Computed values

We ran r²SCAN+rVV10 on Hg1 Pb1 S1 (100) in P21/m and found that its surface energy is 0.29 J/m².

We ran HSEsol on Au2 Lu2 Mg1 Se5 in P3m1 and found that its magnetic moment is 0.00 μB per atom.

We ran DFT-r2SCAN on Cu2ZnGeSe4 in I-4 (temperature: 300) and found that its lattice thermal conductivity along c at 300 K by the Boltzmann equation in r2SCAN is 6.44 W/(m K). Measurements on Cu2ZnGeSe4 (phase not stated) find a thermal conductivity of 3.21 W/(m K) (300 K).

We ran HSE06+D3 on rock-salt CaSe and found that its calculated band gap is 2.86 eV. Experimentally, it has a band gap of 3.85 eV (NaCl type, single crystal, 2 K, indirect, X conduction band to Γ valence band).

When Cs2 Se3 V1 in Cmcm is calculated with DFT-r2SCAN (remark: the magnetic order is undecided), the magnetic moment is 0.17 μB per atom.

When C3 Cr2 Np2 in C2/m is calculated with DFT-r2SCAN, the formation energy is -0.23 eV per atom.

We ran r²SCAN's bands fitted to HSE06's (with spin-orbit coupling) on ordered TlIn0.5Ga0.5Te2 in I-42m (temperature: 600, bands: hse06, carriers: electrons, doping: 19) and found that its band gap of the bands used, in HSE06 with spin-orbit coupling is 0.79 eV.

We ran r²SCAN+rVV10 on As2 O2 S1 in P1 and found that its calculated band gap is 2.73 eV.

We ran r²SCAN+U on Cr3O5 in C2/c and found that its magnetic moment is 1.00 μB per atom.

When Ca1 N2 Sn1 in R-3m (wavelength: 355, thickness: 2000, diameter: 50, bias: 3, gap: HSE06, bands: semilocal, electron mobility: 240, hole mobility: 23, shift: 0.3) is calculated with a photodiode's simulation (drift-diffusion from r²SCAN+rVV10 and HSE06, with an input set by hand) (remark: with an input set by hand), the photodiode bandwidth is 6.25 GHz, the quantum efficiency at 355 nm is 96 %, the bandwidth-efficiency product is 6.03 GHz and the saturation current density is 1130.0 A/cm².

We ran Meep, on r²SCAN with the gap of HSE06 on Bi2 S4 Sn1 in Pnma and found that its wire-grid extinction ratio at 365 nm is 48.5 dB and its wire-grid transmittance at 365 nm is 56 %.

When Ca1 Pb2 Sn1 Te4 in R-3m is calculated with DFT-HSE06, the formation energy is -0.75 eV per atom.

When the (21-30) surface of V2Mo in P-3m1 is calculated with DFT-r2SCAN, the surface energy is 3.02 J/m².

We ran r²SCAN+rVV10 on Bi2 Ca1 Sn1 in I-42d and found that its magnetic moment is 0.00 μB per atom.

When ordered Hf2.5Zr0.5N2 (001) in C2/m is calculated with DFT-r2SCAN, the surface energy is 2.36 J/m².

When TeSe2 in C2 is calculated with strained cells' levels (r²SCAN, without spin-orbit coupling), the electrons' deformation potential is 3.4 eV.

When N6 Nb1 Zr5 in C2/m is calculated with anisotropic Eliashberg theory in r²SCAN, the superconducting temperature by anisotropic Eliashberg theory in r2SCAN is 19.0 K.

When Cu1 Ni4 O5 in C2/m is calculated with r²SCAN+U+rVV10, the volume is 9.1 Å³ per atom.

When As2 S2 Se1 in P21 is calculated with DFT-HSE06, the calculated band gap is 2.29 eV. As measured, As2 S2 Se1 (amorphous) has an optical gap of 1.79 eV (298 K, photon energy where absorption coefficient is about 8 cm-1, optical transmission).

When Ge1 Mg4 Se5 in I4/m is calculated with r²SCAN+rVV10, the density is 4.52 g/cm³, the energy above competing phases is 38 meV/atom and the cohesive energy is 3.68 eV/atom.

We ran r²SCAN+rVV10 on S1 Se1 W1 in P-3m1 and found that its magnetic moment is 0.00 μB per atom.

When Na2 Pb2 Te3 in R-3m is calculated with DFT-HSE06, the calculated band gap is 1.66 eV.

When Hf3 O1 S5 in Cm (carriers: electrons) is calculated with HSE06 with spin-orbit coupling where it matters, at 300 K, the density-of-states mass of the electrons in HSE06 is 1.50 mₑ.

When Co1 Hf1 Te1 in F-43m is calculated with DFT-r2SCAN, the volume is 18.5 Å³ per atom.

We ran a fit to the RPA's screening (on r²SCAN's bands) on As2 Ca1 Ga2 Si2 in R-3m and found that its inverse range of the screening is 1.21 Å⁻¹.

We ran DFT-HSE06 on BONH2 in P1 and found that its calculated least direct gap is 5.46 eV.

We ran r²SCAN+U on Fe1 In1 La2 O6 in C2/m and found that its formation energy is -2.83 eV per atom.

We ran DFT-r2SCAN on the (110) surface of LaNiSi in I41md (no spin) and found that its work function is 3.32 eV.

We ran DFT-r2SCAN on Cd1 O2 Sr1 in Pnma and found that its magnetic moment is 0.00 μB per atom.

When KYMg2Se4 in P-3m1 is calculated with DFT-HSE06, the calculated least direct gap is 3.33 eV.

We ran HSE06+D3 on tetragonal SiS2 in I-42d and found that its calculated least direct gap is 3.94 eV and its density is 2.45 g/cm³. Experimentally, SiS2 (orthorhombic, Ibam) has a density of 2.02 g/cm³.

We ran HSEsol on CdZnSiAs2S in Cmc21 and found that its volume is 22.1 Å³ per atom.